DFT results

PET-OMAD-S (machine-learned potential) predicts that B6Sb5P (P31m) (shear strain of +3% between the [11-20] and [0001] directions) has a total energy per atom referenced to zero strain of 3.035 meV atom⁻¹ and a shear stress of 2.037 GPa.